formula, space group, case, method, N(E) within ~0.2 eV of E_F [states/eV per atom], energy difference ΔE with respect to the unstrained lattice [meV per atom], shear stress component [GPa]
Sc-Rh-Cu-In compound Sc4RhCu2In, R-3m, +3% shear deformation between [0001] and [1-100], DFT-r2SCAN, 0.605, 1.979, 1.175